Simulation summary

| formula | space group | method | volume per atom [Å3/atom] |
|---|---|---|---|
| SrZrPt2 | P4/mmm | r²SCAN | 22 |